Computed values

1. a-SiO₂ at 4.1 OH nm⁻² with surface-bound O-Co(CO)₂* from the CpCo(CO)2 + O-H* ligand-exchange step with cyclopentadiene elimination, reaction Co(CO)2* + H2 → Co(CO)(H2)* + CO, 10 Pa gas pressure, 1.45 nm² cell: transition-state theory on r2SCAN+rVV10 (remark: not checked against measurements; one patch of a glass that a learned potential made; the precursor's own reaction is doubtful; the slab has a lower form) −k_B d ln k_des/d(1/T) of the gaseous product at 250 °C 0.17 eV, log10 A (s⁻¹) for desorption of the gaseous product at 250 °C 14.3, 250 °C desorption rate constant of the gaseous product, as log10(k/s⁻¹) 12.7